Computed values

PtSSe, sheet
functional: DFT (LDA)
remark: doubtful
electron affinity (EA): 5.08 eV

SnS$_2$, two-dimensional (2D) nanosheet, parallel bilayer, S-on-Sn stacking
functional: HSEsol
electron affinity (EA): 5.27 eV

ordered AlTe$_{0.5}$Se$_{0.5}$, two-dimensional (2D) nanosheet, double layer, interlayer rotation 180°, Se at the Te top site
functional: PBEsol+D3(BJ)
remark: doubtful
electron affinity (EA): 3.79 eV

ordered In$_{0.5}$Ga$_{0.5}$S, two-dimensional (2D) nanosheet, double layer, interlayer rotation 180°, S at the Ga top site
functional: PBE+D3
remark: doubtful
electron affinity (EA): 4.34 eV

Sb2SSeTe, sheet, two layers, parallel, Te over Se
functional: r²SCAN+D3(BJ)
remark: doubtful
electron affinity (EA): 5.47 eV

Sb$_2$SeTe$_2$, two-dimensional (2D) nanosheet, double layer, 180° relative rotation, Se over a deeper Te site
functional: DFT-PBEsol
remark: doubtful
electron affinity (EA): 4.13 eV

Bi$_2$SSe$_2$, two-dimensional (2D) nanosheet, bilayer, 0° twist, Se atop Se
functional: HSE06+D3(BJ)
electron affinity (EA): 4.88 eV

WSe$_2$, two-dimensional (2D) nanosheet, bilayer, 180° twist, Se on top of Se
functional: r²SCAN+rVV10
electron affinity (EA): 3.69 eV